Computed values

Calculations on Ge2TaSe4 (No. 164) with r²SCAN+rVV10 yield an energy of formation of -0.51 eV/atom.
With r²SCAN+rVV10, we obtain for AsF (No. 4) an energy of formation of -1.51 eV/atom.